Computed values

r²SCAN with HSE06's shift predicts that a-In-Ge-Ga-O (cation ratio In:Ge:Ga = 62:26:12) (remark: a learned potential made the glass) has a n(633 nm) of 1.996.
r²SCAN with HSE06's shift gives a-IGZO (In:Ga:Zn = 45:33:22) (remark: a learned potential made the glass) a n(633 nm) of 2.040.